Simulation summary

Calculations on the (100) surface of Ca-Mg-Y compound Ca$_{2}$Mg$_{5}$Y in I4/mmm, no. 139 (8.0 Å slab) with GGA-PBEsol yield a specific surface energy of 0.76 J m-2.
With HSEsol, we obtain for the (001) surface of Ag$_{2}$PO$_{4}$ in Fddd, no. 70 (14.8 Å slab) (remark: doubtful: it includes the strain energy of another functional's geometry) a specific surface energy of 0.78 J m-2.
With PET-OMat-S (machine-learned potential), we obtain for the (0001) surface of Mn3N2 in R-3c (9.1 Å film) a specific surface energy of 1.32 J m-2.
With GGA-PBEsol, we obtain for the (11$\bar{2}$0) surface of cadmium zinc selenide CdZn$_{2}$Se$_{3}$ in P3m1, no. 156 (4.1 Å slab) a specific surface energy of 0.29 J m-2.